Simulation summary

Q: What does optB88-vdW//rev-vdW-DF2 give for an adlayer of CN on Ru(0001) (1.02 nm² cell) (remark: at best metastable in rev-vdW-DF2)?
A: The integral formation energy per adsorbate at 11.8 nm⁻² coverage, vs. CH4(g), NH3(g) and H2(g) is 2.76 eV.

Q: What does optB88-vdW//rev-vdW-DF2 give for Si-terminated C49-TiSi2(021) (lattice parameters a < c < b) covered with atomic fluorine (slab area 1.36 × 10⁻¹⁴ cm² per cell) (remark: not checked against measurements; the surface itself rearranges; lies above a mixture of thinner and denser layers in rev-vdW-DF2; may be far too high, as forms that rebuild the surface were set aside)?
A: The adlayer formation energy per adsorbate at 14.7/nm², with gas-phase F2 as the reference state is -4.01 eV.

Task: estimate the r²SCAN+rVV10//rev-vdW-DF2 result for an adlayer of atomic Ru on Ru/Si-terminated CsCl-type RuSi(110) (slab area 0.97 × 10⁻¹⁴ cm² per cell) (remark: not checked against measurements; lies above a mixture of thinner and denser layers in rev-vdW-DF2; may include the slab's own magnetism).
Answer: E_f per adsorbate at 4.1 nm⁻² (average, referenced to bulk Ru) 1.58 eV

Q: What does RPBE//rev-vdW-DF2 give for SiCl adsorbed on Mo(110) (slab area 1.12 × 10⁻¹⁴ cm² per cell) (remark: lies above a mixture of thinner and denser layers in rev-vdW-DF2)?
A: The integral formation energy per adsorbate at 11.6 nm⁻² coverage, vs. SiH4(g), HCl(g) and H2(g) is -0.90 eV.

Q: What does optB88-vdW//rev-vdW-DF2 give for a layer of adsorbed O atoms on Si-terminated ZrSi2(021) (c < a < b setting) (slab area 0.92 × 10⁻¹⁴ cm² per cell) (remark: not checked against measurements; the surface itself rearranges; may be far too high, as forms that rebuild the surface were set aside)?
A: The adlayer formation energy per adsorbate at 15.3/nm², with gas-phase O2 as the reference state is -3.92 eV and the adlayer formation energy per adsorbate at 17.5/nm², with gas-phase O2 as the reference state is -3.92 eV.

Q: What does RPBE//rev-vdW-DF2 give for an adlayer of Cp on Si-terminated HfSi(210) (axes b < c < a) (slab area 2.14 × 10⁻¹⁴ cm² per cell) (remark: not checked against measurements)?
A: The integral formation energy per adsorbate at 0.5 nm⁻², CH4(g)/H2(g) references is 5.88 eV, the integral formation energy per adsorbate at 0.9 nm⁻², CH4(g)/H2(g) references is 5.88 eV, the integral formation energy per adsorbate at 1.4 nm⁻², CH4(g)/H2(g) references is 5.92 eV, the integral formation energy per adsorbate at 1.9 nm⁻², CH4(g)/H2(g) references is 5.94 eV, the integral formation energy per adsorbate at 2.3 nm⁻², CH4(g)/H2(g) references is 6.11 eV and the integral formation energy per adsorbate at 2.8 nm⁻², CH4(g)/H2(g) references is 6.23 eV.

Task: estimate the rev-vdW-DF2 result for NH(ads) on tetragonal MoSi2(112), Si termination (slab area 1.24 × 10⁻¹⁴ cm² per cell) (remark: not checked against measurements; the surface itself rearranges; at best metastable in rev-vdW-DF2; a forced packing, past saturation).
Answer: integral formation energy per adsorbate at 17.7 nm⁻², NH3(g)/H2(g) references 0.09 eV and integral formation energy per adsorbate at 19.4 nm⁻², NH3(g)/H2(g) references 0.40 eV

Q: What does rev-vdW-DF2 give for an adlayer of acac on Ni/Si-terminated NiSi(010) (axes b < a < c) (1.16 nm² cell, acac: acetylacetonate) (remark: not checked against measurements; at best metastable in rev-vdW-DF2; a forced packing, past saturation)?
A: The integral formation energy per adsorbate at 5.2 nm⁻² coverage, vs. CH4(g), H2O(g) and H2(g) is 5.29 eV.

Q: What does rev-vdW-DF2 give for N(CH3)2 adsorbed on Al/Sc-terminated Al3Sc(111) (slab area 1.16 × 10⁻¹⁴ cm² per cell) (remark: not checked against measurements)?
A: The integral formation energy per adsorbate at 0.9 nm⁻² coverage, vs. CH4(g), NH3(g) and H2(g) is 1.10 eV, the integral formation energy per adsorbate at 1.7 nm⁻² coverage, vs. CH4(g), NH3(g) and H2(g) is 1.07 eV, the integral formation energy per adsorbate at 2.6 nm⁻² coverage, vs. CH4(g), NH3(g) and H2(g) is 1.09 eV, the integral formation energy per adsorbate at 3.4 nm⁻² coverage, vs. CH4(g), NH3(g) and H2(g) is 1.09 eV, the integral formation energy per adsorbate at 4.3 nm⁻² coverage, vs. CH4(g), NH3(g) and H2(g) is 1.25 eV and the integral formation energy per adsorbate at 5.2 nm⁻² coverage, vs. CH4(g), NH3(g) and H2(g) is 1.32 eV.

Task: estimate the optB88-vdW//rev-vdW-DF2 result for C2H5-covered Al-terminated θ-CuAl2(001) (slab area 1.46 × 10⁻¹⁴ cm² per cell) (remark: not checked against measurements; the surface itself rearranges).
Answer: integral formation energy per adsorbate at 4.1 nm⁻², CH4(g)/H2(g) references 0.73 eV, integral formation energy per adsorbate at 4.8 nm⁻², CH4(g)/H2(g) references 0.74 eV, integral formation energy per adsorbate at 5.5 nm⁻², CH4(g)/H2(g) references 0.79 eV, integral formation energy per adsorbate at 6.2 nm⁻², CH4(g)/H2(g) references 0.87 eV, integral formation energy per adsorbate at 8.2 nm⁻², CH4(g)/H2(g) references 1.16 eV and integral formation energy per adsorbate at 8.9 nm⁻², CH4(g)/H2(g) references 1.35 eV

Task: estimate the r²SCAN+rVV10//rev-vdW-DF2 result for an adlayer of atomic Si on Ni(111) (0.85 nm² cell) (remark: not checked against measurements).
Answer: integral formation energy per adsorbate at 1.2 nm⁻², SiH4(g)/H2(g) references -0.66 eV, integral formation energy per adsorbate at 11.8 nm⁻², SiH4(g)/H2(g) references -1.00 eV, integral formation energy per adsorbate at 13.0 nm⁻², SiH4(g)/H2(g) references -0.94 eV, integral formation energy per adsorbate at 14.2 nm⁻², SiH4(g)/H2(g) references -0.91 eV and integral formation energy per adsorbate at 18.9 nm⁻², SiH4(g)/H2(g) references -0.57 eV

Q: What does optB88-vdW//rev-vdW-DF2 give for CH3O adsorbed on Ir(111) (slab area 1.03 × 10⁻¹⁴ cm² per cell)?
A: The integral formation energy per adsorbate at 8.7 nm⁻² coverage, vs. CH4(g), H2O(g) and H2(g) is 1.19 eV, the integral formation energy per adsorbate at 9.7 nm⁻² coverage, vs. CH4(g), H2O(g) and H2(g) is 1.33 eV and the integral formation energy per adsorbate at 10.7 nm⁻² coverage, vs. CH4(g), H2O(g) and H2(g) is 1.48 eV.